Simulation summary

[PBE] InSb (space group Pmmn), -2.25% uniaxial strain along [100]: maximum first-shell bond length around antimony = 3.331 angstrom